Computed values

[r²SCAN] LaAu (#63): formation energy = -0.90 eV atom⁻¹
[derived from the Boltzmann equation for a metal (on r2SCAN's electron-phonon coupling, with PBEsol's spin-orbit correction)] Ti4TaC4 (I4/m): weight resistivity due to phonon scattering (T = 300 K) = 213.2 μΩ cm g/cm³
[PBEsol] Ti3V2Ge3 (#193): bulk elastic modulus = 159 GPa
[HSE06] MnTi2S6 (#164): formation energy = -1.16 eV atom⁻¹